DFT results

A surface Si atom (bonded to 3 Si, and to F of the adsorbate; 1.5 Å below the adsorbate-free surface's top heavy atom) beside reacted XeF2 (split into Xe (with no bond to the surface) and 2 × F (on Si)) on Si(100)-(2×1) slab with one OH at the same end of every dimer in a row and one H at the opposite end (adsorbate coverage of 0.85 per nm²) was studied in r2SCAN+rVV10 (remark: other products may be lower), where its smallest bond length d(Si–Si) equals 2.35 angstrom, its longest Si-Si bond distance equals 2.41 angstrom and its r(Si_surf–F_ads) equals 1.62 angstrom.